With r2SCAN+rVV10, we obtain for SiHCl3 adsorbed on amorphous InGaZnO4 with 6.9 OH per nm² (coverage 0.86 per nm², intact) (remark: one small patch, and a learned potential made the glass; the surface is metastable, as it has a lower form; at best metastable, as a reacted form is lower in r2SCAN+rVV10; a bond of the surface opens) a shortest bond from adsorbate H to surface Zn of 1.72 Å, a shortest bond from adsorbate Si to surface O of 1.61 Å, a shortest hydrogen bond (O-H···Cl, from the surface's H to the acceptor) of 2.37 Å, a largest change in Si-H bond length on adsorption of 0.167 Å and a largest change in Si-Cl bond length on adsorption of 0.118 Å. Calculations on a freestanding Hf0.5Zr0.5O2 membrane with (101) faces and 2 cation layers, derived from the tetragonal P42/nmc polymorph (cations ordered in alternating Hf and Zr planes, 4 H2O added to each face of the 45 Å² surface cell, Miller indices for a 3.6 × 3.6 × 5.2 Å cell) with r2SCAN on r2SCAN+rVV10 geometries (remark: not checked against measurements; sensitive to the arrangement of H) yield a magnitude of the difference between its faces' vacuum levels of 0.02 eV.